{"formula": "BaMgAsF", "sg": "P4/nmm", "case": "As vacancy", "xc": "r²SCAN with HSE06 band edges", "remark": "further charges may be stable", "emission FWHM at 300 K for electron capture in charge state +2 [eV]": 0.38}
{"formula": "alpha-Si3N4", "case": "Sr substituting for Si, on the 6c site with fractional coordinates (0.08, 0.51, 0)", "xc": "DD-RSH-CAM", "emission FWHM at 300 K for electron capture in charge state -1 [eV]": 0.74}
{"formula": "tetragonal ordered Mg0.5Cd0.5Te", "sg": "P-4m2, No. 115", "case": "Li substituting for Cd", "xc": "r²SCAN+rVV10 with HSE06 band edges", "remark": "further charges may be stable", "emission FWHM at 300 K for electron capture in charge state 0 [eV]": 0.39}
{"formula": "KBiS2", "sg": "R-3m", "case": "Bi on S's site", "xc": "r²SCAN+rVV10 with HSE06 band edges", "remark": "further charges may be stable", "emission FWHM at 300 K for electron capture in charge state 0 [eV]": 0.37}